DFT results

compound & space group & method & ε′(633 nm) & imaginary part of the dielectric function at 633 nm \\
\hline
monoclinic Mg₂PtGa₆ & C2/m, No. 12 & r²SCAN & -15 & 32 \\
trigonal Sr₂PdAl₆ & P3̄m1, No. 164 & r²SCAN & -7.6 & 18 \\
tetragonal BaRh₂B₂N & I4/mmm, No. 139 & r²SCAN & 7.0 & 13 \\
hexagonal Ti₉W₄Co & P6₃/mmc, No. 194 & r²SCAN & 1.5 & 27 \\
orthorhombic Nd₃Tl₅ & Cmcm, No. 63 & r²SCAN & -1.2 & 21 \\
tetragonal Ag₂GeP₂ & I4̄2d, No. 122 & r²SCAN & 22 & 2.9 \\
monoclinic Ag₆Te₂Se & C2/m, No. 12 & r²SCAN & 8.3 & 8.9 \\
Ba2Pd3Au & R-3m & r²SCAN & 3.6 & 17 \\
hexagonal Y₂Pd₃Zn & P6₃/mmc, No. 194 & r²SCAN & -4.2 & 20 \\
Sr2In3Sn2 & C2/m & r²SCAN & -9.6 & 23 \\
hexagonal SrIrGe & P6₃/mmc, No. 194 & r²SCAN & -2.3 & 15 \\
tetragonal Ti₅Ru₄Ga & P4/mmm, No. 123 & r²SCAN & 17 & 32 \\